Computed values

We ran GGA-PBEsol on a (110)-oriented surface of C11b CuZr2 (9.0 Å film) and found that its density of electronic states g(E) within roughly 0.2 eV on either side of the Fermi level is 1.296 states/eV per atom.

We ran WC on a (001) thin film of NiSi (about 8 Å thick, with Ge for the outermost Si) and found that its density of electronic states g(E) within roughly 0.2 eV on either side of the Fermi level is 0.396 states/eV per atom.

We ran GGA-PBE on a (100)-oriented surface of tetragonal Co3Ag in I4/mmm (5.5 Å film) and found that its density of electronic states g(E) within roughly 0.2 eV on either side of the Fermi level is 1.419 states/eV per atom, its spin polarisation near the Fermi level is -77.54 % and its largest single-site spin moment (m_max) is 1.877 Bohr magnetons.

We ran r²SCAN on a (100)-oriented surface of monoclinic Ti3MoSi2C6 in C2 (9.7 Å film) and found that its density of electronic states g(E) within roughly 0.2 eV on either side of the Fermi level is 0.227 states/eV per atom.